We ran G0W0@r2SCAN on YMg5Al9C10 in P1 and found that its calculated smallest vertical QP gap minus fundamental QP gap (G₀W₀ without e–h interaction) is 0.04 eV.